Computed values

According to DD-PBE0, one N atom replacing one O atom in a-InGaZnO4 (at an O site originally bonded to Ga at 1.93 Å, Zn at 1.95 Å, Ga at 1.97 Å, Fermi level at the conduction band minimum, against ½N2 and ½O2) (remark: a learned potential made the glass; not checked against measurements, and a related check on crystals missed; a single hole may be bound too weakly; one site in one model) has an E_form, charge state 0 of 4.42 eV. According to RPBE, S substituting for W at the (103)[010] symmetric tilt grain boundary in C11b WSi2 (one solute atom per 1.00 nm²) (remark: not checked against measurements) has a segregation energy at the most stable site, relative to a substitutional site in bulk WSi2 (negative = favorable segregation) of -1.24 eV. At the r2SCAN+rVV10 level, 2L-WSe2 on 1L-MoSe2 (AbA CaC AbA stacking) (stacking notation starts at the bottom, capitals mark anions, common in-plane lattice imposed on the layers) (remark: not checked against measurements) shows an interplanar spacing across the van der Waals gap between layers 1 and 2 from the bottom of 3.263 Å and an interplanar spacing across the van der Waals gap between layers 2 and 3 from the bottom of 3.280 Å. At the scalar-relativistic ωB97M-V level, the sulfur–rhodium neutral-atom pair in isolation (lowest-energy state found, with respect to the isolated atoms) (remark: not checked against measurements) shows a V(r = 2 Å) of -3.648 eV. According to ωB97X-D3(BJ), gaseous ZrCl(OH)3⁺ (doublet, cation of: chlorotrihydroxozirconium) (remark: a structure keeps a stray imaginary mode) has a minimum Hirshfeld spin population ρs of an individual OH ligand of 0.00 and a maximum Hirshfeld spin population on a single hydroxo ligand of 0.41. According to r2SCAN+rVV10, a C atom (bonded to O and 2 C; C-O 1.27 Å, C-C 1.39 to 1.54 Å) of intact adsorbed hexafluoroacetylacetone (enol) on amorphous Al2O3 surface at a coverage of 7.2 OH per nm² (θ = 0.90 nm⁻²) (remark: one small patch, and a learned potential made the glass; the surface is metastable, as it has a lower form) has a vertical offset Δz from the highest non-H atom of the pre-adsorption surface of 1.3 Å. According to r2SCAN+rVV10, ZrO2 with the monoclinic P21/c structure, Gd acceptors on 6.25% of the cation sublattice, O-site vacancies (1.56%) providing charge compensation (film constrained in plane to the (001) net of the polar phase, biaxially strained by +3%, own lowest-energy orientation, alloy modeled by one Zr30Gd2O63 SQS) has a mean qB(Gd) of 2.20 e, a mean qB(Zr) of 2.68 e and a mean qB(O) of -1.34 e. At the r2SCAN ΔSCF on r2SCAN+rVV10 geometries level, an O atom (in Cl2HOSi; bonded to H and Si; donating an H bond to O) of the adsorbed product of the step O-SiCl3* + H2O → O-SiCl2(OH)* + HCl (earlier: SiCl4 binds at O-H and loses Cl as HCl) on amorphous SiO2 surface at a coverage of 4.1 OH per nm² (θ = 0.69 nm⁻²) (remark: its lab check passed, but had no case like this; one small patch, and a learned potential made the glass; the surface is metastable, as it has a lower form; the product may have lower forms) shows an O 1s core ionization energy (relative to the vacuum level of the surface with no adsorbate, calibrated using one experimental peak) of 538.31 eV, an O 1s core-level shift with respect to the substrate line of 0.11 eV, an O 1s BE shift from the substrate line (initial-state part only) of -0.28 eV and an O 1s final-state shift vs. the substrate line of 0.39 eV. According to RPBE, a single Mo adatom on Ta(110) under 1.5% of biaxial tension (remark: not checked against measurements) has an adatom migration barrier for hopping in the most favorable direction of 0.661 eV. According to HSE06 on r2SCAN geometries, an O atom (bonded to 4 In at 2.13 to 2.44 Å) in non-crystalline In–Ga–Zn oxide with [In]:[Ga]:[Zn] = 10:1:1 (pristine structure from quench run 1) (remark: such values missed their lab check; a learned potential made the glass) has a ¹⁷O quadrupolar coupling constant C_Q of 1.79 MHz. According to RPBE ΔSCF on r2SCAN+rVV10 geometries, an O atom (in CHO2; bonded to H and C) of reacted HCOOH (split into CHO2 (on Ru) and H (on Ru)) on bare Ru(0001) slab (θ = 0.99 nm⁻²) (remark: not checked against measurements; other products may be lower) has a binding-energy shift ΔEb of the O 1s photoemission peak after adding the work function of the surface without adsorbates, taking O attached to H and C in gas-phase HCOOH as zero of -2.60 eV. At the harmonic transition-state theory on RPBE//rev-vdW-DF2 level, dissociation of adsorbed AlH(CH3)2Cl into Al(CH3)2Cl* and H* on Al-terminated Al3Ti(110) (remark: no saddle was found on the path) shows a log10 of the forward rate constant in s⁻¹ at 200 °C of 12.3, a log10 of the forward rate constant in s⁻¹ at 300 °C of 12.7 and a log10 of the forward rate constant in s⁻¹ at 400 °C of 12.9. According to ωB97M-V/SMD//B3LYP-D4 with no outer waters, the aqueous [MoF6]⁻ ion (doublet state, octahedral geometry) has an IAO charge on Mo of 2.17 e, an average net charge per F ligand from IAO population analysis of -0.53 e and a spin population ρs(Mo) of 0.84. According to HSE06 on r2SCAN geometries, a Zn atom (bonded to 5 O at 2.02 to 2.47 Å) in non-crystalline In–Ga–Zn oxide with [In]:[Ga]:[Zn] = 2:2:1 (pristine structure from quench run 4) (remark: such values missed their lab check; a learned potential made the glass) has a ⁶⁷Zn quadrupole coupling C_Q (eQV_zz/h) of 5.8 MHz. According to PBE0-D3(BJ)//ωB97X-D3(BJ), the gas-phase reaction Si(CH3)3(OCH3) + Si(OH)(NH2)3 → Si(CH3)3(OSi(NH2)3) + CH3OH (second reactant: a molecular model of a silanol on nitride; surface modeled: silicon nitride) (remark: not checked against measurements) has an activation enthalpy at 298 K relative to the separated reactants on the singlet surface of 101.5 kJ/mol. At the r2SCAN + dilute-defect thermodynamics level, interstitial V in Al3V (I4/mmm) (V-V dumbbell on V's site, lowest such form found, D022 structure) (remark: not checked against measurements; uses lower magnetic states in which it wasn't relaxed) shows an apparent defect formation energy at 300 °C, stoichiometric composition of 5.29 eV, an effective formation energy at 300 °C with 0.2 at.% excess Al of 6.65 eV and an effective formation energy at 300 °C with 0.2 at.% excess V of 4.27 eV.